{"compound": "thortveitite-type Mg₂P₂O₇", "method": "DFT (r2SCAN)", "formation energy [eV/atom]": -2.78}